Computed values

high-temperature hexagonal barium aluminate, -1.5% uniaxial strain along [0001] | hybrid DFT (HSE06) | theoretical electronic band gap: 5.55 eV [observed: unstrained BaAl2O4 (P63): band gap 5.8 eV (approximate)]
trigonal K<sub>6</sub>O<sub>2</sub>S in P-31m, #162 | DFT (PBEsol) | VRH shear modulus G: 7.63 GPa | E<sub>Hill</sub>: 20.03 GPa | elastic stiffness constant C<sub>11</sub>: 29.35 GPa | elastic stiffness constant C<sub>12</sub>: 14.63 GPa | elastic stiffness constant C<sub>13</sub>: 13.39 GPa
Ba2Tl2O5 in Ima2, +2.4% biaxial strain in the (001) plane, other dimensions held | DFT (r2SCAN) | total energy per atom referenced to zero strain: 12.74 meV/atom | average in-plane normal stress (+ tensile, − compressive): 4.396 GPa
monoclinic Ge<sub>2</sub>O<sub>7</sub>ScY in C2, #5, -2.4% biaxial strain in the (001) plane, other dimensions held | MACE-MPA-0 (machine-learned potential) (remark: without LO-TO splitting) | maximum zone-center phonon frequency (no LO-TO splitting): 864 1/cm
Zr2Pt2GaAs in I-42d, on the lattice of Zr2Pt2GaSb | DFT (PBEsol) | theoretical electronic band gap: 1.03 eV
tetragonal ordered Mg<sub>0.4</sub>Cd<sub>0.6</sub>Se in I-4m2, #119, +1% biaxial strain in the (001) plane | PBEsol+D3 | atomic volume: 27.0 Å³ per atom
cubic CuHfNiPt in F-43m, #216 | DFT (PBEsol) | formation enthalpy: -0.52 eV atom⁻¹
GeSi6C in P3m1, on the lattice of SnSi6C | GFN1-xTB (tight binding) (remark: without LO-TO splitting) | maximum zone-center phonon frequency (no LO-TO splitting): 487 1/cm